Relaxed structures from a DFT study of a Si vacancy near the interface of SiO2 on 4H-SiC(1-100)

They can include metastable forms and reference structures, such as a clean host or a free molecule. Learned potentials proposed many of the starting structures, and made any amorphous part.

A periodic cell (C160H8O138Si223, charge -2, net moment 2 μB), relaxed in HSE06:
529
Lattice="12.3112 10.0772 0 -12.3112 10.0772 0 -0.1149 0.7693 25.09" pbc="T T T"
Si -4.672 5.165 0.207
Si 4.542 5.276 0.166
C -4.538 7.071 0.211
C 7.777 7.072 0.209
C -7.693 7.191 0.166
C 1.502 7.185 0.249
C 4.624 7.196 0.154
H -9.264 10.028 0.19
H 3.05 10.035 0.182
Si -4.674 15.243 0.201
Si 4.539 15.356 0.189
Si 1.494 5.286 0.33
Si 1.488 15.372 0.332
C 1.5 17.26 0.255
Si -1.554 5.144 0.366
C -1.561 7.038 0.376
Si -1.553 15.222 0.372
C -1.559 17.113 0.379
Si 3.03 2.796 1.131
C -3.151 4.542 1.148
Si -9.243 7.763 1.147
Si -6.134 7.77 1.07
Si 3.07 7.758 1.141
Si 6.176 7.77 1.064
Si 3.037 12.862 1.135
C -3.147 14.617 1.142
C -6.22 14.654 1.052
C 6.083 14.653 1.062
Si -3.109 2.699 1.25
Si 0.001 2.658 1.176
C -0.011 4.538 1.167
C 3.071 4.686 1.164
Si -3.085 7.752 1.216
Si -0.021 7.752 1.2
Si 9.225 7.759 1.213
C -9.256 9.625 1.212
C -0.067 9.637 1.206
C 3.056 9.632 1.202
C -6.133 9.653 1.176
C -3.108 9.651 1.198
C 6.18 9.655 1.175
C 9.203 9.653 1.201
Si -0.007 12.724 1.174
Si -6.207 12.769 1.152
Si -3.116 12.771 1.245
Si 6.109 12.768 1.156
C -0.001 14.612 1.187
C 3.044 14.755 1.194
Si -0.023 17.84 1.2
C -0.068 19.712 1.212
C 1.542 2.077 2.033
Si -7.711 10.284 2.036
Si 4.601 10.278 2.034
C -7.751 12.179 2.009
C 1.54 12.166 2.036
C 4.56 12.179 2.012
C -1.556 2.082 2.087
Si -10.801 10.281 2.055
Si -4.636 10.266 2.106
Si -1.575 10.258 2.114
Si 1.511 10.269 2.052
Si 7.675 10.268 2.107
Si 10.736 10.27 2.116
C -4.668 12.162 2.078
C -1.558 12.156 2.083
C 7.643 12.163 2.082
Si -6.189 5.216 2.887
Si -3.106 5.208 2.941
Si 6.116 5.215 2.878
C -6.156 7.115 2.863
C -0.02 7.1 2.946
C 3.071 7.137 2.912
C 6.162 7.116 2.857
Si -3.121 15.289 2.927
C 3.061 17.214 2.929
Si 0.028 5.189 2.994
Si 3.027 5.238 2.963
C -3.096 7.106 2.961
Si -0.02 15.278 2.96
Si 3.053 15.328 2.959
C -3.092 17.185 2.958
C -0.018 17.177 2.953
C 1.551 4.583 3.74
Si 1.526 2.776 3.83
C -4.662 4.595 3.809
C -1.568 4.595 3.83
C 4.603 4.601 3.796
Si -4.637 7.732 3.822
Si 1.525 7.718 3.82
Si 4.605 7.747 3.783
Si 7.671 7.735 3.817
Si -7.7 7.754 3.791
C -10.805 9.635 3.83
C -7.709 9.639 3.812
C 1.51 9.637 3.817
C 4.605 9.64 3.81
Si -7.74 12.795 3.804
Si -4.654 12.783 3.838
Si -1.561 12.777 3.844
Si 1.521 12.779 3.823
Si 4.579 12.785 3.806
Si 7.665 12.785 3.843
C -4.655 14.671 3.803
C -1.574 14.666 3.823
C 1.519 14.671 3.848
C 4.592 14.677 3.811
Si -1.554 17.815 3.846
Si 1.519 17.831 3.833
Si -1.546 2.718 3.853
Si -1.548 7.718 3.851
C -4.636 9.622 3.857
C -1.568 9.616 3.864
C 7.677 9.623 3.857
C 10.747 9.623 3.866
Si -0.02 0.21 4.732
C -0.015 2.094 4.72
Si -0.02 10.247 4.729
Si -9.261 10.273 4.701
Si -6.182 10.265 4.713
Si -3.098 10.254 4.741
Si 3.051 10.252 4.702
Si 6.13 10.263 4.713
Si 9.214 10.265 4.742
C -9.259 12.156 4.697
C -6.192 12.156 4.692
C -3.104 12.154 4.721
C -0.022 12.154 4.713
C 3.051 12.155 4.702
C 6.119 12.157 4.696
C 9.21 12.158 4.724
Si -4.652 5.222 5.595
Si -1.527 5.207 5.634
Si 4.586 5.229 5.565
C -7.713 7.123 5.577
C -4.646 7.116 5.595
C -1.571 7.111 5.617
C 4.61 7.124 5.569
C 7.675 7.115 5.591
C 1.52 7.303 5.607
Si -4.644 15.301 5.586
Si -1.568 15.301 5.6
Si 1.508 15.303 5.62
Si 4.588 15.304 5.588
C -1.56 17.19 5.615
C 1.513 17.196 5.612
Si -3.091 2.714 6.499
Si 3.029 2.711 6.46
Si -0.031 2.781 6.488
C -3.131 4.599 6.481
Si -9.252 7.746 6.482
Si -6.175 7.743 6.473
Si -3.097 7.734 6.49
Si -0.032 7.701 6.508
Si 3.068 7.724 6.483
Si 6.136 7.742 6.469
C -9.265 9.63 6.48
C -6.179 9.628 6.483
C -3.098 9.629 6.509
C -0.035 9.625 6.505
C 3.059 9.635 6.486
C 6.136 9.631 6.484
C 9.215 9.626 6.507
Si -6.191 12.783 6.457
Si -3.1 12.781 6.492
Si -0.033 12.778 6.484
Si 3.044 12.778 6.471
Si 6.128 12.783 6.462
C -6.174 14.67 6.459
C -3.098 14.67 6.482
C -0.04 14.67 6.499
C 3.051 14.67 6.497
C 6.111 14.669 6.467
Si -3.101 17.821 6.489
Si -0.028 17.826 6.503
C -0.03 19.706 6.501
C 3.219 4.538 6.578
C -0.148 4.575 6.587
C -7.719 12.143 7.325
C 4.591 12.156 7.327
C -1.565 2.07 7.403
C 1.494 2.081 7.356
Si 1.507 10.25 7.369
Si -10.808 10.276 7.37
Si -7.722 10.259 7.351
Si -4.639 10.262 7.368
Si -1.558 10.261 7.394
Si 4.593 10.26 7.353
Si 7.676 10.265 7.368
Si 10.751 10.273 7.397
C -4.647 12.156 7.35
C -1.56 12.164 7.396
C 1.498 12.152 7.356
C 7.664 12.156 7.354
Si -0.062 5.208 8.249
C -6.169 7.115 8.245
C 6.144 7.115 8.242
Si -6.196 15.298 8.225
Si 6.123 15.299 8.232
Si -3.094 5.219 8.261
Si 3.031 5.225 8.274
C -3.102 7.118 8.271
C -0.045 7.114 8.302
C 3.061 7.117 8.276
Si -3.103 15.304 8.258
Si -0.051 15.302 8.278
Si 3.052 15.299 8.279
C -3.1 17.196 8.267
C -0.038 17.193 8.288
C 3.06 17.193 8.27
Si 1.484 2.706 9.112
C -4.66 4.594 9.1
Si -7.69 7.731 9.138
Si -4.634 7.745 9.146
Si 1.505 7.734 9.145
Si 4.618 7.727 9.137
Si 7.673 7.747 9.144
C -7.716 9.612 9.12
C -4.632 9.632 9.142
C 4.598 9.614 9.12
C 7.682 9.631 9.142
Si -7.723 12.785 9.067
Si -4.651 12.784 9.113
Si 1.486 12.77 9.119
Si 4.593 12.781 9.074
Si 7.665 12.785 9.117
C -4.656 14.671 9.092
C 1.487 14.662 9.146
Si 1.512 17.822 9.147
Si -1.562 2.723 9.177
C 1.481 4.588 9.157
C 4.609 4.596 9.176
Si -1.579 7.74 9.182
C -10.812 9.628 9.153
C -1.558 9.636 9.177
C 1.501 9.626 9.155
C 10.757 9.631 9.178
Si -1.561 12.788 9.179
C -1.584 14.68 9.209
C 4.605 14.67 9.166
Si -1.582 17.826 9.18
C -1.6 4.608 9.253
C -9.26 12.122 9.905
C 3.052 12.121 9.905
Si -9.253 10.229 9.998
Si 3.059 10.222 9.998
Si -6.184 10.264 9.983
Si -3.095 10.273 10.038
Si 6.129 10.262 9.984
Si 9.218 10.276 10.039
C -6.203 12.146 9.951
C 6.108 12.145 9.953
C -3.118 12.156 10.014
C 9.192 12.155 10.023
C -0.015 2.097 10.105
Si -0.024 10.265 10.076
C -0.015 12.172 10.102
Si -0.024 20.351 10.077
Si -4.662 5.232 10.841
Si -4.665 15.31 10.834
Si 1.475 5.231 10.906
C -7.648 7.111 10.927
C -4.634 7.134 10.935
C 1.515 7.124 10.932
C 4.666 7.113 10.928
C 7.679 7.132 10.932
Si 1.479 15.311 10.908
C 1.515 17.201 10.927
Si 4.646 5.218 10.973
Si -1.607 5.253 11.027
C -1.606 7.151 10.999
Si -1.598 15.332 11.01
Si 4.646 15.295 10.971
C -1.603 17.224 10.99
Si -9.28 12.778 11.595
Si 3.033 12.773 11.597
C 3.031 4.587 11.739
Si -6.245 12.754 11.697
Si 6.067 12.752 11.698
C 3.029 14.662 11.733
C -3.2 4.57 11.803
Si 3.107 7.691 11.765
Si -6.138 7.805 11.822
Si -0.033 7.757 11.804
Si 6.174 7.804 11.822
C -9.238 9.567 11.785
C 3.074 9.566 11.787
C -6.175 9.679 11.752
C -3.093 9.698 11.832
C 6.138 9.678 11.754
C 9.22 9.695 11.833
Si -3.105 12.762 11.78
Si 9.206 12.768 11.787
C -3.194 14.641 11.776
C 6.201 14.624 11.849
Si -0.033 17.838 11.801
Si 3.108 17.772 11.764
Si -0.016 2.753 11.911
C -0.05 4.648 11.932
Si -3.139 7.82 11.866
C -0.02 9.624 11.881
Si -0.015 12.826 11.911
C -6.103 14.626 11.851
C -0.049 14.723 11.921
Si -3.139 17.897 11.864
C -0.02 19.701 11.88
C 1.613 2.052 12.643
Si -7.722 10.282 12.635
Si 4.59 10.279 12.636
C 1.612 12.127 12.643
C -7.798 12.171 12.578
C -4.71 12.2 12.625
C 4.512 12.169 12.579
C 7.599 12.199 12.63
C -1.578 2.087 12.708
Si -10.742 10.225 12.676
Si 1.569 10.221 12.676
Si -4.665 10.335 12.656
Si 7.648 10.334 12.658
C -1.578 12.165 12.703
Si -1.551 10.293 12.779
Si 10.761 10.294 12.781
O -3.614 15.016 13.132
O -3.636 4.94 13.155
O 3.279 6.924 13.223
O 3.274 16.999 13.219
O -0.074 7.102 13.31
O -0.079 17.176 13.303
Si 2.983 5.334 13.435
Si 2.98 15.41 13.432
O -5.931 7.509 13.455
O 6.386 7.508 13.455
O -3.345 7.572 13.501
Si -5.156 14.52 13.502
Si 7.137 14.516 13.51
O -3.34 17.645 13.498
Si 0.082 5.506 13.607
Si 0.077 15.581 13.602
H -1.642 2.476 13.732
H -1.646 12.555 13.726
O 2.12 2.523 13.927
O 2.119 12.6 13.925
O -4.994 12.911 13.866
O 7.298 12.906 13.87
H -7.682 9.832 14.042
H 4.631 9.835 14.044
Si -8.553 12.858 14.105
Si 3.758 12.857 14.106
O 1.563 5.251 14.19
O -10.58 9.723 14.212
O -4.706 9.733 14.176
O 1.729 9.725 14.214
O 7.61 9.731 14.176
O 1.557 15.324 14.181
O 3.994 4.404 14.317
Si -4.659 8.107 14.32
Si 7.658 8.105 14.32
O 3.988 14.481 14.314
O -1.492 9.842 14.362
O 10.822 9.837 14.362
O -5.702 5.112 14.847
O -0.917 5.098 14.813
O -5.673 15.194 14.844
O -0.919 15.169 14.807
O -8.122 12.168 15.477
O 4.19 12.172 15.479
O 2.79 7.75 15.743
Si 1.762 9.01 15.655
O 2.796 17.828 15.742
Si 1.767 19.088 15.654
O -4.659 7.838 15.918
O 7.662 7.835 15.917
Si -1.127 9.425 15.884
Si -1.121 19.502 15.884
O 0.237 8.543 15.959
O 0.243 18.618 15.959
Si -0.966 4.689 16.371
O 5.078 6.418 16.448
Si -0.97 14.764 16.368
Si -6.204 15.244 16.361
Si 6.103 15.241 16.371
O -1.285 3.105 16.459
O -7.234 6.417 16.467
O -1.288 13.18 16.457
O -2.354 8.687 16.603
O -2.345 18.762 16.606
O -10.018 10.104 16.742
O 2.289 10.103 16.744
Si -8.322 7.536 16.829
Si 3.99 7.534 16.823
O -0.803 10.705 16.799
O 11.515 10.706 16.797
Si -8.112 12.923 16.905
Si 4.196 12.923 16.91
O -6.825 13.872 16.948
O 5.48 13.872 16.965
O 2.958 3.858 17.107
O 0.455 4.931 17.147
O -2.175 5.452 17.104
O -7.68 9.031 17.087
O 4.63 9.032 17.079
O 2.953 13.936 17.106
O 0.45 15.008 17.146
O -2.181 15.528 17.095
O -4.879 5.268 17.233
Si -3.806 8.361 17.229
Si 8.513 8.36 17.229
O -4.887 15.352 17.242
Si -0.61 2.042 17.472
Si -0.614 12.118 17.472
O 0.938 2.428 17.718
Si -8.712 10.158 17.709
Si 3.598 10.154 17.707
O 0.934 12.505 17.716
Si 1.536 3.929 17.847
Si 1.532 14.006 17.845
O -8.119 11.653 17.917
O 4.186 11.651 17.918
Si -3.517 5.535 18.002
O -4.528 9.643 17.967
O 7.79 9.644 17.963
Si -3.518 15.613 18.001
O 3.266 7.116 18.214
O 3.255 17.199 18.217
O -3.645 7.144 18.324
O -3.638 17.222 18.325
O -1.272 2.149 18.932
O -1.273 12.231 18.933
O -3.447 4.371 19.145
O -3.442 14.445 19.141
O -9.112 9.611 19.181
O 3.204 9.606 19.18
O 1.811 4.335 19.381
O 1.808 14.41 19.382
Si -4.297 10.207 19.505
Si 8.018 10.21 19.502
Si -8.973 8.035 19.554
Si 3.342 8.028 19.553
O -2.727 9.798 19.64
O 9.587 9.799 19.641
O -4.429 11.87 19.784
O 7.884 11.871 19.782
O -7.496 7.786 20.142
O 4.819 7.781 20.144
Si -3.765 13.338 20.314
Si 8.546 13.339 20.316
O -0.611 8.184 20.362
O -0.607 18.264 20.365
Si -1.034 2.183 20.534
O 2.084 7.636 20.455
O -5.306 9.319 20.469
O 7.007 9.323 20.462
Si -1.036 12.257 20.535
O 2.085 17.716 20.462
Si -1.642 9.389 20.763
Si -1.638 19.47 20.763
Si 1.213 4.356 20.884
Si 1.208 14.432 20.882
O 0.19 3.11 21.014
O 0.188 13.185 21.018
O -2.413 2.813 21.087
O 0.406 5.761 21.053
Si 0.621 7.368 21.078
Si -6.211 8.075 21.075
Si 6.105 8.08 21.072
O -0.786 10.742 21.05
O 11.527 10.744 21.052
O -2.414 12.89 21.088
O 0.405 15.838 21.054
Si 0.622 17.445 21.08
O -5.397 6.68 21.25
O 6.929 6.69 21.25
O -4.535 14.276 21.427
O 7.773 14.272 21.433
O 2.439 4.156 21.949
O -2.632 8.983 21.961
O 9.686 8.982 21.962
O 2.432 14.235 21.956
Si -4.519 5.658 22.173
Si -4.511 15.738 22.169
O -3.083 6.444 22.335
O -3.071 16.517 22.342
O -6.838 8.356 22.526
O 5.483 8.371 22.522
O 0.64 7.92 22.578
O 0.643 17.984 22.586
Si -2.937 7.894 23.084
O -9.371 8.986 23.142
O 2.943 8.99 23.133
Si -2.931 17.971 23.084
Si 2.758 4.522 23.503
Si 2.745 14.594 23.509
Si -7.833 8.938 23.636
Si 4.48 8.944 23.631
O 4.119 5.424 23.732
O -4.987 5.475 23.724
Si 1.416 8.801 23.67
O -11.55 10.303 23.703
O 0.768 10.31 23.7
O -4.978 15.552 23.719
Si 1.412 18.878 23.672
O -7.326 10.495 23.754
O 4.982 10.504 23.752
O 4.094 15.502 23.764
O 1.477 5.441 23.904
O -4.311 8.23 23.921
O 8.009 8.234 23.921
O 10.496 10.944 23.916
O -4.652 10.976 23.882
O -1.812 10.952 23.912
O 7.658 10.979 23.883
O 1.461 15.505 23.92
H -1.67 5.524 24.036
H -1.617 15.579 24.049
O -1.666 8.12 24.061
O -1.657 18.186 24.062
Si -0.327 1.041 24.593
O 2.871 3.271 24.564
Si -0.324 11.115 24.589
Si -6.126 11.195 24.58
Si 6.184 11.198 24.579
Si -3.232 11.284 24.629
Si 9.078 11.288 24.632
O 2.863 13.346 24.575
O -0.094 2.653 24.782
O -0.088 12.733 24.782
O -6.335 12.801 24.762
O 5.97 12.805 24.765
O -3.222 12.904 24.833
O 9.085 12.906 24.837
